Within hybrid DFT (HSE06), tetragonal Nb2MoZn (P4/mmm) is found to have a density of states within about 0.2 eV of the Fermi energy of 0.328 states/eV per atom and an average Fermi velocity of 5.038 10⁵ m/s.

The (110) facet of monoclinic CrFeSb4 (P2/m) (8.3 Å film) was studied in HSE12s, where its density of states within about 0.2 eV of the Fermi energy equals 0.149 states/eV per atom, its spin polarisation of the electronic states near the Fermi level equals 92.89 % and its largest on-site spin moment equals 3.866 Bohr magnetons.

Within HISS+SOC, a (0001) film of Ir (about 13 Å thick, with Ru for the outermost Ir) is found to have a density of states within about 0.2 eV of the Fermi energy of 0.816 states/eV per atom.

Within DFT-PBEsol, the (100) facet of tetragonal Ir3RhIn4 (I4/mmm) (11.4 Å film) is found to have a density of states within about 0.2 eV of the Fermi energy of 0.438 states/eV per atom.

Within optB88-vdW, hexagonal W2N3 is found to have a density of states within about 0.2 eV of the Fermi energy of 0.402 states/eV per atom.

Within DFT-PBEsol, the (11-20) facet of rhombohedral VTa2NbC4 (R-3m) (7.7 Å film) is found to have a density of states within about 0.2 eV of the Fermi energy of 0.603 states/eV per atom.

A two-dimensional structure of monoclinic ordered WSe0.5Te1.5 (Pm) (1 layer) was studied in r2SCAN+rVV10, where its density of states within about 0.2 eV of the Fermi energy equals 0.158 states/eV per atom.

monoclinic HfTaSe2Te2 (P2/m) was studied in DFT (LDA), where its density of states within about 0.2 eV of the Fermi energy equals 0.459 states/eV per atom.

A (100) slab of SrPdAuAs2 (about 9 Å thick (on the ordered crystal's own axes), with Cu for the outermost Au) was studied in DFT-PBEsol, where its density of states within about 0.2 eV of the Fermi energy equals 0.405 states/eV per atom.

Within HISS, the (100) facet of orthorhombic TiCo2Al (Imm2) (9.2 Å film) (remark: doubtful: a missing or small moment may come from starting with too little spin, or none) is found to have a density of states within about 0.2 eV of the Fermi energy of 0.414 states/eV per atom.

Within hybrid DFT (HSE06), the (100) facet of tetragonal LaIrSn3 (I4mm) (7.1 Å film) is found to have a density of states within about 0.2 eV of the Fermi energy of 0.379 states/eV per atom.

Within DFT-PBEsol, the (11-20) facet of hexagonal BaZnSi (P6_3/mmc) (6.4 Å film) is found to have a density of states within about 0.2 eV of the Fermi energy of 0.687 states/eV per atom.

Within DFT (LDA), tetragonal Ca5Zn4Ge (P4/mmm) is found to have a density of states within about 0.2 eV of the Fermi energy of 0.670 states/eV per atom.

Within DFT (r2SCAN), the (100) facet of tetragonal Pd4Ag3Ga (I4/mmm) (10.4 Å film) is found to have a density of states within about 0.2 eV of the Fermi energy of 0.250 states/eV per atom.

AuCuIn (I4/mmm) was studied in rMS-RPBEl, where its density of states within about 0.2 eV of the Fermi energy equals 0.326 states/eV per atom.

Within PBEsol+U+D3(BJ), hexagonal NdCuSi (P6_3/mmc) is found to have a density of states within about 0.2 eV of the Fermi energy of 0.456 states/eV per atom, a spin polarisation of the electronic states near the Fermi level of 43.63 % and a largest on-site spin moment of 3.014 Bohr magnetons.

Within r2SCAN+D3(BJ), the (11-20) facet of rhombohedral Ti3VCN3 (R3m) (7.4 Å film) is found to have a density of states within about 0.2 eV of the Fermi energy of 0.492 states/eV per atom.

A (010) slab of Y2Ni2Sn (about 11 Å thick, with Pt for the outermost Ni) was studied in DFT-PBEsol, where its density of states within about 0.2 eV of the Fermi energy equals 0.696 states/eV per atom.

monoclinic Pt2AgB (P2_1/m) was studied in DFT-PBEsol (remark: doubtful: it relaxed to a cell whose proportions differ from the given one's by over 8%), where its density of states within about 0.2 eV of the Fermi energy equals 0.247 states/eV per atom, its isotropic shear modulus μ (Hill approximation) equals 58.55 GPa, its aggregate Young's modulus Y (VRH) equals 160.2 GPa, its Poisson's ratio (Voigt–Reuss–Hill average) equals 0.368, its polycrystalline longitudinal elastic wave velocity vl equals 4.240 km s⁻¹ and its speed of sound (shear waves, polycrystal) equals 1.936 km s⁻¹.

The (10-10) facet of hexagonal LaPtPdIn (P6_3mc) (8.0 Å film) was studied in DFT-PBEsol, where its density of states within about 0.2 eV of the Fermi energy equals 0.589 states/eV per atom.

PtPdIn (C2/m) was studied in r2SCAN+SOC, where its density of states within about 0.2 eV of the Fermi energy equals 0.323 states/eV per atom.

The (111) surface of Sc6Al2O (Fm-3m) (10.1 Å film) was studied in hybrid DFT (HSE06), where its density of states within about 0.2 eV of the Fermi energy equals 0.817 states/eV per atom.

The (100) facet of orthorhombic TaNbWSi6 (Fmm2) (9.2 Å film) was studied in r2SCAN+D3(BJ)-ATM, where its density of states within about 0.2 eV of the Fermi energy equals 0.339 states/eV per atom.

rhombohedral SrCoNi2 (R-3m) was studied in DFT-PBEsol, where its density of states within about 0.2 eV of the Fermi energy equals 1.014 states/eV per atom, its average Fermi velocity equals 2.529 10⁵ m/s, its spin polarisation of the electronic states near the Fermi level equals -46.42 % and its largest on-site spin moment equals 1.548 Bohr magnetons.

Within hybrid DFT (HSE06), the (001) facet of tetragonal V4AgS8 (I-4m2) (9.6 Å film) is found to have a density of states within about 0.2 eV of the Fermi energy of 0.077 states/eV per atom, a spin polarisation of the electronic states near the Fermi level of -6.17 % and a largest on-site spin moment of 1.686 Bohr magnetons.

A (110) film of TaNbSi (about 9 Å thick ({112} on the underlying tetragonal axes), with Zr for the outermost Ta) was studied in hybrid DFT (HSE06), where its density of states within about 0.2 eV of the Fermi energy equals 0.549 states/eV per atom.

The (010) surface of Ti6RuCu5 (Cmm2) (6.5 Å film) was studied in DFT (r2SCAN), where its density of states within about 0.2 eV of the Fermi energy equals 0.726 states/eV per atom.

A (001) slab of Zr3NbBi (about 11 Å thick (on the ordered crystal's own axes), with Sb for the outermost Bi) was studied in DFT-PBEsol, where its density of states within about 0.2 eV of the Fermi energy equals 1.304 states/eV per atom.

orthorhombic VNi3 (Pmmn) was studied in HSE12, where its density of states within about 0.2 eV of the Fermi energy equals 0.400 states/eV per atom.

The (110) facet of cubic Y2RuNi (Fm-3m) (9.5 Å film) was studied in optB86b-vdW (remark: doubtful), where its density of states within about 0.2 eV of the Fermi energy equals 0.793 states/eV per atom.

The (110) facet of tetragonal TaRu3Al2 (P4/mmm) (8.7 Å film) was studied in HISS+SOC (remark: doubtful), where its density of states within about 0.2 eV of the Fermi energy equals 0.386 states/eV per atom.

The (001) facet of monoclinic VMo4 (C2/m) (8.0 Å film) was studied in DFT (LDA), where its density of states within about 0.2 eV of the Fermi energy equals 0.861 states/eV per atom.